Calculations on Ag replacing Bi (Ag(Bi)) (next to 6 Cu) in AuCu5Sn4Bi2 (#156) (substitution level 1/6) with MACE-MPA-0 (machine-learned potential) yield a substitution energy of 0.47 eV.

With rVV10, we obtain for Sb replacing W (Sb(W)) (site 1 of 2) in NbW3Se8 (#44) (substitution level 1/6) a substitution energy of 3.11 eV.

With PBEsol, we obtain for C substituting for N in Zr3TiN (R-3m) (1 in 7) a substitution energy of 2.61 eV.

Calculations on Bi replacing Te (Bi(Te)) in VPt2Se4Te2 (#12) (substitution level 1/6) with SevenNet-l3i5 (machine-learned potential) (remark: doubtful: it includes the strain energy of another functional's geometry) yield a substitution energy of 0.19 eV.